First-principles data

When gaseous FeCl2(CO)4 (name: tetracarbonyldichloroiron) is calculated with B2GP-PLYP-D3(BJ)//ωB97X-D3(BJ) (remark: not checked against measurements), the vertical IP is 9.09 eV, the adiabatic ionisation potential (AIP) is 9.03 eV, the adiabatic electron affinity Eea is 2.64 eV and the VDE (anion) is 3.50 eV.
When gaseous MoOCl(NEtMe) (name: chloro(ethylmethylamido)oxomolybdenum) is calculated with r²SCAN-D4//ωB97X-D3(BJ) (remark: not checked against measurements; a ground state's spin is unsure), the vertical IP is 7.46 eV, the adiabatic ionisation potential (AIP) is 7.11 eV, the E(neutral) − E(anion) with both at the neutral equilibrium geometry is 0.98 eV and the adiabatic electron affinity Eea is 1.14 eV.
We ran CCSD(T)//ωB97X-D3(BJ) on gaseous CFCl2 (name: dichlorofluoromethyl radical) (remark: not checked against measurements) and found that its vertical IP is 9.19 eV, its E(neutral) − E(anion) with both at the neutral equilibrium geometry is 0.66 eV and its VDE (anion) is 3.34 eV.
When gaseous AsH2(NH2) (name: aminoarsine) is calculated with B2GP-PLYP-D3(BJ)//ωB97X-D3(BJ) (remark: not checked against measurements), the vertical IP is 9.92 eV and the adiabatic ionisation potential (AIP) is 8.61 eV.
We ran B2GP-PLYP-D3(BJ)//ωB97X-D3(BJ) on gaseous SnH2(NH2)2 (name: diamidodihydridotin) (remark: not checked against measurements) and found that its vertical IP is 9.01 eV and its adiabatic ionisation potential (AIP) is 8.46 eV.
We ran ωB97M-V//ωB97X-D3(BJ) on gaseous SnH(NMe2) (name: (dimethylamido)hydridotin) (remark: not checked against measurements) and found that its vertical IP is 8.46 eV, its adiabatic ionisation potential (AIP) is 7.72 eV, its E(neutral) − E(anion) with both at the neutral equilibrium geometry is 0.40 eV, its adiabatic electron affinity Eea is 0.60 eV and its VDE (anion) is 0.78 eV.
We ran PBE0-D3(BJ)//ωB97X-D3(BJ) on gaseous InMe(OAc) (name: (acetato)(methyl)indium) (remark: not checked against measurements) and found that its vertical IP is 7.56 eV, its adiabatic ionisation potential (AIP) is 6.47 eV, its E(neutral) − E(anion) with both at the neutral equilibrium geometry is 1.21 eV, its adiabatic electron affinity Eea is 1.71 eV and its VDE (anion) is 2.15 eV.
We ran B2GP-PLYP-D3(BJ)//ωB97X-D3(BJ) on gaseous B(NMe2) (name: (dimethylamido)boron) and found that its vertical IP is 8.33 eV.
We ran r²SCAN-D4//ωB97X-D3(BJ) on gaseous ZrF4(NHMe2) (name: (dimethylamine)tetrafluorozirconium) (remark: not checked against measurements) and found that its vertical IP is 10.65 eV and its adiabatic ionization energy (AIE) with the cation as a loose complex of fragments is 8.63 eV.
When gaseous RuCl2 (name: ruthenium dichloride) is calculated with CCSD(T)//ωB97X-D3(BJ) (remark: not checked against measurements), the vertical IP is 9.99 eV, the adiabatic ionisation potential (AIP) is 9.78 eV, the E(neutral) − E(anion) with both at the neutral equilibrium geometry is 2.59 eV, the adiabatic electron affinity Eea is 2.65 eV and the VDE (anion) is 2.71 eV.
We ran r²SCAN-D4//ωB97X-D3(BJ) on gaseous ZnEt(OEt) (name: ethoxo(ethyl)zinc) (remark: not checked against measurements) and found that its vertical IP is 8.82 eV and its adiabatic ionisation potential (AIP) is 8.61 eV.
When gaseous Bi(NMe2)3 (name: tris(dimethylamido)bismuth) is calculated with ωB97M-V//ωB97X-D3(BJ) (remark: not checked against measurements), the vertical IP is 7.37 eV, the adiabatic ionisation potential (AIP) is 6.89 eV, the adiabatic electron affinity Eea is 0.15 eV and the VDE (anion) is 1.77 eV.
When gaseous AlCl2(OiPr) (name: dichloro(isopropoxo)aluminium) is calculated with r²SCAN-D4//ωB97X-D3(BJ) (remark: not checked against measurements), the vertical IP is 9.99 eV, the adiabatic ionisation potential (AIP) is 9.49 eV, the adiabatic electron affinity Eea is 1.06 eV and the VDE (anion) is 2.44 eV.
When gaseous GaH2(NH3) (name: amminedihydridogallium) is calculated with CCSD(T)//ωB97X-D3(BJ) (remark: not checked against measurements), the vertical IP is 6.57 eV, the adiabatic ionisation potential (AIP) is 5.58 eV, the adiabatic electron affinity EA_ad (anion fragments into a weakly bound complex) is 0.74 eV and the anion VDE (anion is a weakly bound complex of fragments) is 1.79 eV.
We ran B2GP-PLYP-D3(BJ)//ωB97X-D3(BJ) on gaseous Y(OH)3 (name: trihydroxoyttrium) (remark: not checked against measurements) and found that its vertical IP is 10.36 eV and its adiabatic ionisation potential (AIP) is 9.78 eV.
We ran r²SCAN-D4//ωB97X-D3(BJ) on gaseous ZrCpF (name: (cyclopentadienyl)fluorozirconium) (remark: not checked against measurements) and found that its vertical IP is 6.25 eV, its adiabatic ionisation potential (AIP) is 6.19 eV and its E(neutral) − E(anion) with both at the neutral equilibrium geometry is 0.64 eV.
We ran PBE0-D3(BJ)//ωB97X-D3(BJ) on gaseous [AlH3]2 (name: aluminium trihydride dimer) and found that its vertical IP is 10.60 eV and its adiabatic ionisation potential (AIP) is 9.37 eV.
When gaseous Se(vinyl)2 (name: divinylselenium) is calculated with B2GP-PLYP-D3(BJ)//ωB97X-D3(BJ) (remark: not checked against measurements), the vertical IP is 8.12 eV and the adiabatic ionisation potential (AIP) is 7.88 eV.
We ran CCSD(T)//ωB97X-D3(BJ) on gaseous GaHI (name: hydridoiodogallium) (remark: not checked against measurements) and found that its vertical IP is 8.03 eV, its adiabatic ionisation potential (AIP) is 7.15 eV and its adiabatic electron affinity Eea is 2.22 eV.
We ran r²SCAN-D4//ωB97X-D3(BJ) on gaseous SbF2Cl (name: chlorodifluoroantimony) (remark: not checked against measurements) and found that its vertical IP is 11.29 eV, its adiabatic ionisation potential (AIP) is 11.10 eV, its E(neutral) − E(anion) with both at the neutral equilibrium geometry is 0.28 eV, its adiabatic electron affinity Eea is 1.46 eV and its VDE (anion) is 3.18 eV.
We ran r²SCAN-D4//ωB97X-D3(BJ) on gaseous S2F2 (name: disulfur difluoride) (remark: this method's mean absolute error is over its lab check's limit) and found that its vertical IP is 10.70 eV and its adiabatic electron affinity Eea is 1.53 eV.
When gaseous IrOF (name: fluorooxoiridium) is calculated with PBE0-D3(BJ)//ωB97X-D3(BJ) (remark: not checked against measurements), the vertical IP is 10.58 eV, the adiabatic ionisation potential (AIP) is 10.54 eV, the E(neutral) − E(anion) with both at the neutral equilibrium geometry is 2.20 eV, the adiabatic electron affinity Eea is 2.49 eV and the VDE (anion) is 2.68 eV.
When gaseous SnS2 (name: tin disulfide) is calculated with B2GP-PLYP-D3(BJ)//ωB97X-D3(BJ) (remark: not checked against measurements; spin-contaminated), the vertical IP is 9.66 eV.
We ran ωB97M-V//ωB97X-D3(BJ) on gaseous SeOBr2 (name: dibromooxoselenium) (remark: not checked against measurements) and found that its vertical IP is 10.46 eV, its adiabatic ionisation potential (AIP) is 10.31 eV, its E(neutral) − E(anion) with both at the neutral equilibrium geometry is 1.40 eV, its adiabatic electron affinity Eea is 2.98 eV and its VDE (anion) is 4.63 eV.